Simulation summary

Pt3Ni4Cu (space group I4/mmm), at 5 GPa
functional: PBEsol+DMFT
max. long-lived d moment (PM state): 0.308 μ_B
maximum equal-time d-shell moment: 1.047 μ_B
ratio of the quasiparticle effective mass to the band mass: 1.700